Simulation summary

GeAs2 [C2/m] by RPA@r²SCAN (remark: doubtful: it includes the strain energy of another functional's geometry) → mixing energy relative to Ge and As in the R-3m structure -40.82 meV atom⁻¹